First-principles data

rock-salt SrO in Fm-3m, (110) surface, 7.2 Å film by PBEsol => electron affinity (EA) 1.29 eV; vs observed: SrO (Fm-3m): electron affinity 1 eV